First-principles data

| crystal | functional | remark | D_0 [eV] |
|---|---|---|---|
| gas-phase TeCl(NCO) fragmentation yielding TeCl and NCO | r2SCAN-D4//ωB97X-D3(BJ) | not checked against measurements | 2.39 |
| the gas-phase dissociation InH(OiPr) → InH + OiPr | ωB97M-V//ωB97X-D3(BJ) | not checked against measurements | 1.87 |
| reaction TeCl(NH2)(g) → Te(NH2)(g) + Cl(g) | CCSD(T)//ωB97X-D3(BJ) | not checked against measurements | 2.75 |
| gas-phase dissociation AsH2(iPr) → AsH(iPr) + H | r2SCAN-D4//ωB97X-D3(BJ) | not checked against measurements | 3.02 |
| reaction InF2Cl(g) → InFCl(g) + F(g) | ωB97M-V//ωB97X-D3(BJ) | not checked against measurements | 4.43 |
| gas-phase dissociation NbCl4(NHMe) → NbCl3(NHMe) + Cl | ωB97M-V//ωB97X-D3(BJ) | not checked against measurements | 2.92 |
| gas-phase dissociation Ru(allyl)I(CO)3 → Ru(allyl)I(CO)2 + CO | PBE0-D3(BJ)//ωB97X-D3(BJ) | not checked against measurements | 1.51 |
| gas-phase dissociation CuMe2 → CuMe + CH3 | CCSD(T)//ωB97X-D3(BJ) | not checked against measurements | 1.10 |